Simulation summary

[optB88-vdW on rev-vdW-DF2 geometries] unmodified aluminum (111), ordered monolayer of the carboxylic acid C12H24O2 (R-COOH → RCOO* + ½ H2, R = undecyl), 4.84 molecules/nm², 1 per cell (remark: not checked against measurements; noisy by about 0.05 eV): work function of the uncoated surface = 4.26 eV